monoclinic HfO2 [No. 14], interstitial Ta atom, N↑ − N↓ equivalent to 1 μB at q = +2 and 0 μB at q = +1 / HISS (remark: such values missed their lab check) / emission bandwidth at 0 K for electron capture by a center of charge +2: 0.44 eV